Within r2SCAN+rVV10, Mn-doped m-Hf0.5Zr0.5O2 (P21/c), 3.12 cat% Mn, with 1.56% compensating O vacancies (no applied stress, one SQS realization with cell contents Zr16Hf15MnO63) is found to have a mean BEC of Mn of 2.42 e, a mean BEC of Hf of 5.16 e, a mean BEC of Zr of 5.24 e and a mean BEC of O of -2.60 e.
Mn-doped m-ZrO2 (P21/c), 9.38 cat% Mn, with 4.69% compensating O vacancies (no applied stress, one SQS realization with cell contents Zr29Mn3O61) was studied in r2SCAN+rVV10, where its mean BEC of Mn equals 2.42 e, its mean BEC of Zr equals 5.22 e and its mean BEC of O equals -2.60 e.
Within r2SCAN+rVV10, monoclinic (P21/c) HfO2 with Mn on 9.38% of the cation sites and compensating vacancies on 4.69% of the O sites (stress-free, one quasi-random Hf29Mn3O61 cell) is found to have a mean BEC of Mn of 2.41 e, a mean BEC of Hf of 5.05 e and a mean BEC of O of -2.52 e.
Within r2SCAN+rVV10, Mn-doped m-ZrO2 (P21/c), 6.25 cat% Mn, with 3.12% compensating O vacancies (no applied stress, one SQS realization with cell contents Zr30Mn2O62) is found to have a mean BEC of Mn of 2.44 e, a mean BEC of Zr of 5.26 e and a mean BEC of O of -2.62 e.